Computed values

vacuum-separated Hf₀.₅Zr₀.₅O₂ (112) slab containing 8 cation planes and constructed from the tetragonal structure (space group P42/nmc), +3% equibiaxial strain, adsorbate-free, plane-by-plane Hf/Zr alternation, hkl relative to a 3.6 × 3.6 × 5.2 Å cell by one-shot HSE06 on r2SCAN+rVV10 orbitals and geometries (remark: not checked against measurements; it may have no barrier to the lower form; only metastable) => surface energy σ (mean of both faces, relative to the equally strained crystal) 1.49 J m-2, energy with respect to strain-free monoclinic bulk (P21/c) 622.0 meV per cation
free-standing HfO₂ slab (parent phase: antipolar orthorhombic Pbca, orientation: (210), cation layers: 5), pristine surface, indexed using lattice parameters 10.0, 5.2 and 5.0 Å by LDA on r2SCAN+rVV10 geometries (remark: not checked against measurements) => surface energy σ (mean of both faces) 2.02 J m-2, ΔE_tot w.r.t. the bulk P21/c phase 945.6 meV per cation, E_rel of the parent crystal (reference: bulk monoclinic P21/c) 28.9 meV per cation, magnitude of the vacuum-level offset between the two faces 0.09 eV
free-standing ZrO₂ slab (parent phase: antipolar orthorhombic Pbca, orientation: (001), cation layers: 6), indexed using lattice constants 10.1 × 5.3 × 5.1 Å, uncoated, variable-cell relaxation in plane, as-cut area basis by LDA on r2SCAN+rVV10 geometries (remark: not checked against measurements) => surface energy σ (mean of both faces) 1.91 J m-2, ΔE_tot w.r.t. the bulk P21/c phase 552.8 meV per cation, E_rel of the parent crystal (reference: bulk monoclinic P21/c) 26.4 meV per cation, magnitude of the vacuum-level offset between the two faces 0.00 eV
a free-standing (101) film of 3 cation layers cut from rutile (P42/mnm) TiO2, bare by r2SCAN+rVV10 (remark: not checked against measurements) => surface energy σ (mean of both faces) 1.59 J m-2, magnitude of the vacuum-level offset between the two faces 0.00 eV